Calculated properties

Crystal	Case	Functional	Remark	Result
aqueous cleavage of the Si-O bond of Si-OH at a corner of the cube Si8O12, whose other corners bear H (a cluster model of SiO2) by water	3 further explicit waters, in pure water, associative path	ωB97M-V/SMD//B3LYP-D4	this method missed its lab check	gas-phase ΔE<sub>el</sub> part of the activation Gibbs energy at 25 °C 66.6 kJ/mol; continuum solvation contribution to the Gibbs energy of activation at 25 °C -30.9 kJ/mol; zero-point correction to the Gibbs free energy barrier at 25 °C 9.8 kJ/mol; thermal enthalpy contribution to ΔG‡ at 25 °C -4.6 kJ/mol; entropic contribution (−TΔS‡) to the Gibbs free energy of activation at 25 °C 56.7 kJ/mol
Si-H bond breaking by aqueous OH⁻ etchant on silicon (SiH(SiH<sub>3</sub>)<sub>2</sub>-H cluster model)	2 further explicit waters, etchant at 1 mol/L, associative path	ωB97M-V/SMD//B3LYP-D4	this method missed its lab check; rough, as its top isn't a saddle	gas-phase ΔE<sub>el</sub> part of the activation Gibbs energy at 25 °C -81.1 kJ/mol; continuum solvation contribution to the Gibbs energy of activation at 25 °C 85.6 kJ/mol; zero-point correction to the Gibbs free energy barrier at 25 °C 0.5 kJ/mol; thermal enthalpy contribution to ΔG‡ at 25 °C -0.4 kJ/mol
the aqueous cleavage of the Si-O bond of SiH(CH3)2-OSiH3 (a cluster model of a silylated oxide or low-k film) by water	3 further explicit waters, in pure water, direct path with no adduct	ωB97M-V/SMD//B3LYP-D4	this method missed its lab check	gas-phase ΔE<sub>el</sub> part of the activation Gibbs energy at 25 °C 99.1 kJ/mol; continuum solvation contribution to the Gibbs energy of activation at 25 °C -25.1 kJ/mol; zero-point correction to the Gibbs free energy barrier at 25 °C -1.6 kJ/mol; thermal enthalpy contribution to ΔG‡ at 25 °C -4.3 kJ/mol; entropic contribution (−TΔS‡) to the Gibbs free energy of activation at 25 °C 52.7 kJ/mol
H<sub>3</sub>O⁺-mediated In–P bond hydrolysis in In(OH)<sub>2</sub>(H<sub>2</sub>O)–PH<sub>2</sub> (InP cluster model) in aqueous solution	no further explicit waters, etchant at 1 mol/L, hydrolysis	ωB97M-V/SMD//B3LYP-D4	this method missed its lab check; the metal has fewer neighbors than in many solids, so may react far more easily than its film; the metal may hold too few waters; with so few waters the barrier may be far off; ωB97M-V's barriers on metals are below measured ones	gas-phase ΔE<sub>el</sub> part of the activation Gibbs energy at 25 °C 122.1 kJ/mol; continuum solvation contribution to the Gibbs energy of activation at 25 °C 0.3 kJ/mol; zero-point correction to the Gibbs free energy barrier at 25 °C -10.8 kJ/mol; thermal enthalpy contribution to ΔG‡ at 25 °C -6.2 kJ/mol; entropic contribution (−TΔS‡) to the Gibbs free energy of activation at 25 °C 11.6 kJ/mol
Ge–H bond of the Ge cluster Ge(GeH<sub>3</sub>)<sub>3</sub>–H oxidized by aqueous H<sub>2</sub>O<sub>2</sub> in the presence of HF	3 further explicit waters, etchant at 1 mol/L, its parts already together, one-step oxidation	ωB97M-V/SMD//B3LYP-D4	this method missed its lab check; B3LYP-D4 and ωB97M-V disagree, so the saddle may be misplaced; probably too high, as this functional overestimates saddles with a long O-O bond; ωB97M-V's barriers for Ge and SiGe are far above those from measured etch rates	gas-phase ΔE<sub>el</sub> part of the activation Gibbs energy at 25 °C 106.4 kJ/mol; continuum solvation contribution to the Gibbs energy of activation at 25 °C -9.2 kJ/mol; zero-point correction to the Gibbs free energy barrier at 25 °C -9.1 kJ/mol; thermal enthalpy contribution to ΔG‡ at 25 °C 2.6 kJ/mol; entropic contribution (−TΔS‡) to the Gibbs free energy of activation at 25 °C 48.9 kJ/mol
reaction GeH<sub>2</sub>(GeH<sub>3</sub>)-GeH<sub>3</sub> + H2O (Ge-Ge cleavage, aqueous, Ge cluster model)	2 further explicit waters, in pure water, direct path with no adduct	ωB97M-V/SMD//B3LYP-D4	this method missed its lab check; ωB97M-V's barriers for Ge and SiGe are far above those from measured etch rates	gas-phase ΔE<sub>el</sub> part of the activation Gibbs energy at 25 °C 233.2 kJ/mol; continuum solvation contribution to the Gibbs energy of activation at 25 °C -92.4 kJ/mol; zero-point correction to the Gibbs free energy barrier at 25 °C -6.8 kJ/mol; thermal enthalpy contribution to ΔG‡ at 25 °C -1.5 kJ/mol; entropic contribution (−TΔS‡) to the Gibbs free energy of activation at 25 °C 43.0 kJ/mol
Si-Ge bond oxidation by H<sub>2</sub>O<sub>2</sub> + NH<sub>3</sub> in water (SiGe, cluster model Si(GeH<sub>3</sub>)<sub>3</sub>-GeH<sub>3</sub>)	3 further explicit waters, etchant at 1 mol/L, its parts already together, multistep oxidation	ωB97M-V/SMD//B3LYP-D4	this method missed its lab check; ωB97M-V's barriers for Ge and SiGe are far above those from measured etch rates	gas-phase ΔE<sub>el</sub> part of the activation Gibbs energy at 25 °C 43.2 kJ/mol; continuum solvation contribution to the Gibbs energy of activation at 25 °C -3.1 kJ/mol; zero-point correction to the Gibbs free energy barrier at 25 °C 1.9 kJ/mol; thermal enthalpy contribution to ΔG‡ at 25 °C 1.5 kJ/mol; entropic contribution (−TΔS‡) to the Gibbs free energy of activation at 25 °C 55.8 kJ/mol
the aqueous cleavage of the Ge-Ge bond of GeH2(OH)-GeH3 (a cluster model of germanium) by water (helped by H3PO4)	3 further explicit waters, etchant at 1 mol/L, direct path with no adduct	ωB97M-V/SMD//B3LYP-D4	this method missed its lab check; ωB97M-V's barriers for Ge and SiGe are far above those from measured etch rates	gas-phase ΔE<sub>el</sub> part of the activation Gibbs energy at 25 °C 139.9 kJ/mol; continuum solvation contribution to the Gibbs energy of activation at 25 °C -37.2 kJ/mol; zero-point correction to the Gibbs free energy barrier at 25 °C 0.2 kJ/mol; thermal enthalpy contribution to ΔG‡ at 25 °C -0.7 kJ/mol; entropic contribution (−TΔS‡) to the Gibbs free energy of activation at 25 °C 52.2 kJ/mol